Rh₃Mg₄P (Im-3m) (element: Rh) was studied in r²SCAN, where its average screening-induced shift of the rhodium 3d5/2 level equals 0.28 eV. Within r²SCAN, CsRh2P2 (I4/mmm) (element: Rh) is found to have an average screening-induced shift of the rhodium 3d5/2 level of 0.25 eV. Rh₂NaP₂ (I4/mmm) (element: Rh) was studied in r²SCAN, where its average screening-induced shift of the rhodium 3d5/2 level equals 0.28 eV. Rh₂La₃P (Cmmm) (element: Rh) was studied in r²SCAN, where its average screening-induced shift of the rhodium 3d5/2 level equals 0.43 eV.